Computed values

| Crystal | Space group | System | Method | Remark | Result |
|---|---|---|---|---|---|
| NHNH(a) → NHN(a) + H(a) on the Rh(111) facet | - | - | harmonic transition-state theory on optB88-vdW//rev-vdW-DF2 | the same calculation in rev-vdW-DF2 missed its lab check on barriers | log₁₀ of the forward rate constant kf (s⁻¹) at 200 °C 5.5; log₁₀ of the forward rate constant kf (s⁻¹) at 300 °C 6.8; log₁₀ of the forward rate constant kf (s⁻¹) at 400 °C 7.8; lg(k_rev/s⁻¹) at 300 °C, site-normalised, unit coverages 4.0; reactive sticking coefficient at 300 °C (log10) 0.0 |
| beta-Si3N4 | P6_3/m | complex of Ti incorporated on the Si sublattice and H at an interstitial site (Ti_{Si}–H_{i}), charge -2, spin 1/2, about Cs symmetry, nucleus: Si with 4 N at 1.63 to 1.76 Å, 3.02 Å from the atom with the most spin, mean of 2 alike | r2SCAN on HSE06 geometries | - | Voronoi spin population of the atom 0.009 electrons |
| Mg and Hf co-doped wurtzite Al0.75Sc0.25N (2.08% and 2.08% of cation sites, respectively) | - | stress-free, one quasi-random Al34Sc12HfMgN48 cell | r2SCAN+rVV10 | - | mass per unit volume 3.554 g/cc; effective polar phonon frequency normal to the c axis 620 1/cm; effective polar phonon frequency along c 509 1/cm |
| reaction Ni(EtCp)* → Ni(cyclo[C(CHCH3)CHCHCHCH])* + H* on Si-terminated NiSi2(111) | - | - | rev-vdW-DF2 | - | C-H separation at the saddle point for the dissociating bond 1.63 Å; magnitude of the imaginary vibrational wavenumber at the saddle point, slab kept rigid 438 1/cm; q_Bader(ads) at the TS -0.57 e; ZPVE correction to the forward barrier height -0.17 eV |